Ag<sub>2</sub>BiAlSe<sub>4</sub> in Pmn2<sub>1</sub> / r²SCAN+rVV10 / V<sub>zz</sub> at the Al nucleus 0.87 ×10²¹ V/m² / asymmetry parameter of the electric field gradient at Al 0.63 / magnitude of the Al quadrupole coupling constant 3.07 MHz / maximum aluminum nuclear quadrupole resonance (NQR) frequency 0.865 MHz
BaYCuTe<sub>2</sub>Se in Cmcm / r²SCAN+rVV10 / V<sub>zz</sub> at the Ba nucleus -0.48 ×10²¹ V/m² / asymmetry parameter of the electric field gradient at Ba 0.97 / magnitude of the Ba quadrupole coupling constant 2.72 MHz / maximum barium nuclear quadrupole resonance (NQR) frequency 1.56 MHz / V<sub>zz</sub> at the Y nucleus -1.07 ×10²¹ V/m² / asymmetry parameter of the electric field gradient at Y 0.24
YVFe<sub>2</sub> in P4/mmm / DFT-r2SCAN / V<sub>zz</sub> at the Y nucleus -12.2 ×10²¹ V/m² / asymmetry parameter of the electric field gradient at Y 0.00 / V<sub>zz</sub> at the V nucleus 1.87 ×10²¹ V/m² / asymmetry parameter of the electric field gradient at V 0.00 / magnitude of the V quadrupole coupling constant 2.35 MHz / maximum vanadium nuclear quadrupole resonance (NQR) frequency 0.503 MHz
La<sub>2</sub>Rh<sub>3</sub>PdSn<sub>2</sub> in P3m1 / DFT-r2SCAN / V<sub>zz</sub> at the Pd nucleus 4.71 ×10²¹ V/m² / asymmetry parameter of the electric field gradient at Pd 0.00 / magnitude of the Pd quadrupole coupling constant 75.2 MHz / maximum palladium nuclear quadrupole resonance (NQR) frequency 22.6 MHz